{"compound": "orthorhombic CsCuO", "space_group": "Pnma, No. 62", "system": "(100) surface", "method": "r²SCAN+U", "VBM depth below vacuum [eV]": 2.0}
{"compound": "monoclinic KNaAl2Sb8", "space_group": "P2_1/m, No. 11", "system": "(10-1) surface", "method": "r²SCAN+rVV10", "remark": "perhaps lowered by a distortion", "surface energy per unit area [J/m2]": 0.6}
{"compound": "tetragonal Na2SrO", "space_group": "P4/nmm, No. 129", "system": "spin-unpolarized", "method": "r2SCAN", "D_calc [g/cm³]": 2.36, "atomisation energy per atom [eV/atom]": 3.13, "density of states at the Fermi level [per eV per atom]": 0.25}
{"compound": "double perovskite La2MnTiO6", "method": "Boltzmann equation in r²SCAN+U", "κC/(κP + κC) at T = 300 K (r2SCAN+U phonon BTE) [%]": 13.93, "mean phonon Γ/ω at 300 K (r2SCAN+U BTE) [%]": 3.58}
{"compound": "orthorhombic BaSbF5", "space_group": "Pbcm, No. 57", "method": "HSE06", "computed smallest valence-to-conduction band separation at the same k-point [eV]": 6.25}
{"compound": "hexagonal LiBeP", "space_group": "P6_3mc, No. 186", "method": "ensemble Monte Carlo (on r²SCAN's valleys corrected by HSE06)", "electron velocity roll-off from the peak field Ep to 2E_p [%]": 10, "maximum electron drift velocity [10⁷ cm/s]": 1.22, "field E at which electron vd reaches 90% of v_max [kV/cm]": 210, "electron mobility parallel to the electric field (Monte Carlo) [cm2/V·s]": 140, "average electron energy at 100 kV/cm [eV]": 0.057, "transient electron drift velocity averaged over the initial 50 nm at 100 kV/cm [10⁷ cm/s]": 0.79}
{"compound": "cubic Sc3MnCo4Ru4Al4", "space_group": "P-43m, No. 215", "method": "r2SCAN", "volume per atom [Å3/atom]": 14}
{"compound": "triclinic LiMoOBrF4", "space_group": "P1, No. 1", "method": "HSE06", "computed band gap [eV]": 1.6}